Simulation summary

With ωB97X-D3(BJ), we obtain for the reactant complex of the gas-phase oxidative addition Co(CO)3 + HCl → CoHCl(CO)3 (doublet) an entropy at 298 K and 1 bar relative to the separated reactants of -108.7 J/(mol K), a total Hirshfeld charge on the first reactant's atoms of -0.20 e and a net spin population on the first reactant's atoms of 0.98.